{"compound": "PtSBr2", "space_group": "P21/m", "method": "DFT-LDA", "remark": "without LO-TO splitting", "top zone-centre optical mode [cm-1]": 387}
{"compound": "Ge2N2O", "space_group": "Cmc21", "method": "r²SCAN+D3(BJ)-ATM", "remark": "without LO-TO splitting", "top zone-centre optical mode [cm-1]": 913}
{"compound": "Mg3Zr", "space_group": "P4/mmm", "method": "GGA-PBEsol", "remark": "without LO-TO splitting", "top zone-centre optical mode [cm-1]": 261}
{"compound": "BeAg2TiSe4", "space_group": "I-42m", "system": "with the lattice vectors of BeAg2TiS4", "method": "GGA-PBEsol", "remark": "without LO-TO splitting", "top zone-centre optical mode [cm-1]": 564}
{"compound": "Ag2B", "space_group": "P63/mmc", "method": "SevenNet-0 (machine-learned potential)", "remark": "without LO-TO splitting", "top zone-centre optical mode [cm-1]": 398}
{"compound": "AlSBr", "space_group": "Pmn21", "method": "r²SCAN+D3(BJ)", "remark": "without LO-TO splitting", "top zone-centre optical mode [cm-1]": 481}
{"compound": "In2Ga2N3Sb", "space_group": "Amm2", "method": "PET-MAD-S 1.6 (machine-learned potential)", "remark": "without LO-TO splitting", "top zone-centre optical mode [cm-1]": 539}
{"compound": "ScInN2", "space_group": "C2/m", "method": "GGA-PBEsol", "remark": "without LO-TO splitting", "top zone-centre optical mode [cm-1]": 583}
{"compound": "Au2BrI", "space_group": "P-421m", "system": "[110] axis strained by +1%, remaining dimensions unchanged", "method": "rVV10", "remark": "without LO-TO splitting", "top zone-centre optical mode [cm-1]": 212}
{"compound": "In2Al3N4Sb", "space_group": "Cm", "method": "MACE-MPA-0 (machine-learned potential)", "remark": "doubtful: it relaxed to a cell whose proportions differ from the given one's by over 8%; without LO-TO splitting", "top zone-centre optical mode [cm-1]": 714}
{"compound": "LiIrBi2O6", "space_group": "R3", "system": "-3.6% biaxial strain in the (11-20) plane, other dimensions held", "method": "GGA-PBEsol", "remark": "without LO-TO splitting", "top zone-centre optical mode [cm-1]": 666}
{"compound": "cadmium cyanamide", "space_group": "R-3m", "system": "applied [11-20]–[1-100] shear of +1.2%", "method": "PET-OMAD-S (machine-learned potential)", "remark": "without LO-TO splitting", "top zone-centre optical mode [cm-1]": 2032}